Compound & Symmetry & Method & Energy of formation [eV/atom] \\
\hline
Ca$_4$AgAs & #10 & rVV10 & -0.5 \\
Ga$_2$Al$_3$S$_8$ & #12 & MACE-MPA-0 (machine-learned potential) & -0.8 \\